| Formula | Case | Theory | Remark | Energy difference between the two polarisation directions (upward minus downward) [J m⁻²] |
|---|---|---|---|---|
| parallel-plate capacitor of wurtzite-type Al0.67Sc0.33N(0001) with both Pt(111) plates grounded | 8 cation planes thick, ordered alloy with zigzag chains of the rarer cation, fcc Pt strained to fit the film, abrupt single-domain model, with Mo in place of the metal of the electrode's first plane at its top interface | PBEsol with a finer k-mesh on r²SCAN+rVV10 geometries | not checked against measurements; an electrode reconstructed | 2.39 |
| a shorted capacitor of polar (Pca21) ZrO2 (001) between Ti-ended TiN(111) electrodes | 8 cation planes thick, rock-salt TiN strained to fit the film, abrupt single-domain model, polarization counted from cubic fluorite, with 1/2 O added for each outermost cation at its top interface | PBEsol on r²SCAN+rVV10 geometries | not checked against measurements | -0.07 |
| W/o-HfO2/W stack in short circuit ((001)-oriented Pca2_1 film, (110)-oriented metal) | 8 cation planes thick, bcc W strained to fit the film, abrupt single-domain model, polarization counted from cubic fluorite, with 1/2 O added and 1/2 H added for each outermost cation at its top interface | PBEsol with a finer k-mesh on r²SCAN+rVV10 geometries | not checked against measurements | 0.04 |
| parallel-plate capacitor of wurtzite-type Al0.67Sc0.33N(0001) with both Mo(110) plates grounded | 8 cation planes thick, ordered alloy with zigzag chains of the rarer cation, bcc Mo strained to fit the film, single domain, with Y in place of all the outermost cations at its top interface | r²SCAN+rVV10 | not checked against measurements; an interface reacted; an energy is sensitive to spin | 0.08 |
| parallel-plate capacitor of wurtzite-type Al0.67Sc0.33N(0001) with both W(110) plates grounded | 8 cation planes thick, ordered alloy with zigzag chains of the rarer cation, bcc W strained to fit the film, abrupt single-domain model, with 2/3 N added for each outermost cation at its top interface | PBEsol with a finer k-mesh on r²SCAN+rVV10 geometries | not checked against measurements; an electrode reconstructed | -1.64 |
| a shorted capacitor of polar (Pca21) Hf0.5Zr0.5O2 (111) between Pt(111) electrodes | 6 cation planes thick, ordered alloy, fcc Pt strained to fit the film, abrupt single-domain model, polarization counted from cubic fluorite, with Nb in place of all the outermost cations and 1/2 O added for each outermost cation at its top interface | RPBE on r²SCAN+rVV10 geometries | not checked against measurements; an electrode reconstructed | 0.53 |
| Ru/o-ZrO2/Ru stack in short circuit ((111)-oriented Pca2_1 film, (0001)-oriented metal) | 6 cation planes thick, hcp Ru strained to fit the film, abrupt single-domain model, polarization counted from cubic fluorite, with 1/2 N added for each outermost cation at its top interface | PBEsol with a finer k-mesh on r²SCAN+rVV10 geometries | not checked against measurements | -0.44 |
| W/o-ZrO2/W stack in short circuit ((001)-oriented Pca2_1 film, (110)-oriented metal) | 8 cation planes thick, bcc W strained to fit the film, abrupt single-domain model, polarization counted from cubic fluorite, with 1 O added for each outermost cation at its top interface | PBEsol with a finer k-mesh on r²SCAN+rVV10 geometries | not checked against measurements | -0.04 |
| shorted parallel-plate capacitor made of (0001)-oriented WZ Al0.67Sc0.33N and (111)-oriented, titanium-terminated TiN electrodes | 8 cation planes thick, ordered alloy with zigzag chains of the rarer cation, rock-salt TiN strained to fit the film, abrupt single-domain model, with Al in place of all the outermost cations at its top interface | PBEsol with a finer k-mesh on r²SCAN+rVV10 geometries | not checked against measurements; the electrode is strained by up to 5.6% | 0.13 |
| a shorted capacitor of polar (Pca21) Hf0.5Zr0.5O2 (001) between O-ended RuO2(100) electrodes | 8 cation planes thick, ordered alloy, rutile RuO2 strained to fit the film, abrupt single-domain model, polarization counted from cubic fluorite, with 1 O removed for each outermost cation at its top interface | r²SCAN+rVV10 | not checked against measurements; an electrode reconstructed; an energy is sensitive to spin | 0.37 |